{"compound": "Al substituting for Sc at the asymmetric 35.4° grain boundary (1 -4 1)/(-11 -4 5) (Σ27) in L12 Al3Sc", "system": "lowest arrangement found, 1.88 antisite atoms per nm²", "method": "PBEsol", "remark": "not checked against measurements", "segregation energy from a substitutional site in bulk Al3Sc (negative if bound) (mean per antisite atom) [eV]": -1.41}